Simulation summary

Li$_2$Ba$_3$CuAs$_3$ [#156] was studied in r2SCAN meta-GGA, where its total magnetic moment per atom equals 0.00 Bohr magnetons per atom. Within r2SCAN+rVV10, Mg$_2$ZnBN$_3$ [#160] is found to have a total magnetic moment per atom of 0.00 Bohr magnetons per atom. PbLuCuSe$_2$S [#62] was studied in r2SCAN meta-GGA, where its total magnetic moment per atom equals 0.00 Bohr magnetons per atom. Within r2SCAN+rVV10, CsSrI$_3$ (cesium strontium iodide) [#63] is found to have a total magnetic moment per atom of 0.00 Bohr magnetons per atom. K$_2$Ni$_3$S$_4$ [#70] was studied in r2SCAN meta-GGA, where its total magnetic moment per atom equals 0.00 Bohr magnetons per atom. Within r2SCAN meta-GGA, Li2BeSi [F-43m] is found to have a total magnetic moment per atom of 0.00 Bohr magnetons per atom. In$_2$(NO$_2$)Cl$_5$ [#1] was studied in rev-vdW-DF2, where its total magnetic moment per atom equals 0.00 Bohr magnetons per atom. CaLaFe$_4$B$_4$ [#123] was studied in r2SCAN+rVV10, where its total magnetic moment per atom equals 0.00 Bohr magnetons per atom. CdSnTeO$_6$ [#149] was studied in HSE06 hybrid DFT, where its total magnetic moment per atom equals 0.00 Bohr magnetons per atom. Within r2SCAN meta-GGA, ScZr$_2$NbC$_4$ [#139] is found to have a total magnetic moment per atom of 0.00 Bohr magnetons per atom. SrCa$_5$Se [#160] was studied in r2SCAN meta-GGA, where its total magnetic moment per atom equals 0.00 Bohr magnetons per atom. Within r2SCAN meta-GGA, Ce$_5$Ru$_3$Al$_2$ [#199] is found to have a total magnetic moment per atom of 0.41 Bohr magnetons per atom.